Simulation summary

ZnIn2S2Te2 in P1 by MACE-MPA-0 (machine-learned potential) -> Debye temperature from elastic constants 194.1 K
MgCuZnCdSe4 in I-4, pressure: 2 GPa by DFT-PBEsol -> frequency of the lowest Γ-point optical mode (negative values denote imaginary frequencies) 52.49 cm-1
Zn6S2Te3Se in Cm by DFT (LDA) -> reciprocal of the direction-averaged inverse hole effective mass 0.186 mₑ
CoAl4 in I4/mmm, +1.12% shear strain between [110] and [001] by DFT (r2SCAN) -> calculated band-gap energy 0.0 eV
MgZn4S4Se in R3m by DFT (LDA) -> calculated Eg^dir 1.717 eV
SrZrO2Te in P4mm by PET-OMAD-S (machine-learned potential) -> frequency of the lowest Γ-point optical mode (negative values denote imaginary frequencies) 86.79 cm-1
BaAgN2 in P4/mmm by LAK -> average DOS within approximately ±0.2 eV of the Fermi level 1.048 states/eV per atom, average vF 2.653 10⁵ m/s
LuHCl in R-3m by PET-MAD-S 1.6 (machine-learned potential) (remark: doubtful: it includes the strain energy of another functional's geometry) -> formation energy from the elements -1.5 eV atom⁻¹
HfMo4Se9Te in P3m1 by rVV10 (remark: without LO-TO splitting) -> highest-frequency Γ mode without LO–TO splitting 275 cm-1
NiCu2In in P4/mmm by PET-OMat-S (machine-learned potential) -> frequency of the lowest Γ-point optical mode (negative values denote imaginary frequencies) 115.0 cm-1
ScIr2Pb in Fm-3m by hybrid DFT (HSE06) -> frequency of the lowest Γ-point optical mode (negative values denote imaginary frequencies) 103.0 cm-1
SrAg2S2 in P-3m1 by DFT (r2SCAN) -> reciprocal of the direction-averaged inverse hole effective mass 0.446 mₑ
NaCl2 in I4/mmm by DFT-PBEsol -> atomic volume 26 Å³ per atom
Ti2In2N in R-3m by DFT-PBEsol -> second-order elastic constant C33 238.2 GPa, second-order elastic constant C44 49.37 GPa, isotropic Poisson ratio (VRH) 0.285, vL (polycrystal) 5.249 km/s, transverse sound velocity vt of the polycrystalline aggregate 2.879 km/s, Debye temperature from elastic constants 378.1 K
Ag2TiCrS4 in P2/m by SCAN (remark: doubtful) -> average DOS within approximately ±0.2 eV of the Fermi level 0.258 states/eV per atom, spin polarisation near the Fermi level -91.72 %, max. atomic spin moment ms 2.791 μB
Hf2Mn3Fe in R-3m, +2% uniaxial strain parallel to [0001] by optB86b-vdW -> average DOS within approximately ±0.2 eV of the Fermi level 0.984 states/eV per atom, spin polarisation near the Fermi level -4.03 %, max. atomic spin moment ms 1.430 μB